DFT results

Task: estimate the DD-PBE0 result for incorporated water (one molecule, as H2O or two hydroxyls) in low-density InGaZnO4 glass (ρ = 5.53 g·cm⁻³) (at a site beside a void where it rests at charge 0 as two hydroxyls, with O bonded to In at 2.11 Å, In at 2.16 Å, and O bonded to Ga at 1.89 Å, Zn at 2.02 Å) (remark: a learned potential made the glass; not checked against measurements, and a related check on crystals missed; one site in one model).
Answer: dissociation energy ΔE_diss (intact molecule → two hydroxyls) -0.85 eV